compound; space group; system; functional; result
tetragonal SrRa₄O₅; I4/m; in the unit cell of Ba₄SrO₅; GGA-PBEsol; "lowest optical-branch frequency at the BZ center (negative for an imaginary mode) 49.31 cm^-1; mean electronic dielectric constant ε∞ 4.569; orientationally averaged refractive index in the long-wavelength limit 2.138; birefringence n∥ − n⊥ relative to the optic axis 0.045"
trigonal In₂Sn₂STe₄; P3̄m1; -; DFT-LDA; lowest optical-branch frequency at the BZ center (negative for an imaginary mode) -40.44 cm^-1